DFT results

SSeW, free-standing 2D crystal, +1% equibiaxial in-plane strain
functional: GFN1-xTB (tight binding)
remark: without LO-TO splitting
top optical phonon: 417 cm⁻¹

MgSe$_{2}$Zn [P3m1]
functional: SevenNet-0 (machine-learned potential)
remark: without LO-TO splitting
top optical phonon: 292 cm⁻¹

HfPd$_{2}$ [I4/mmm]
functional: GGA-PBE
remark: without LO-TO splitting
top optical phonon: 186 cm⁻¹

CO$_{4}$Sn [C2]
functional: MACE-MPA-0+D3(BJ) (machine-learned potential)
remark: without LO-TO splitting
top optical phonon: 1587 cm⁻¹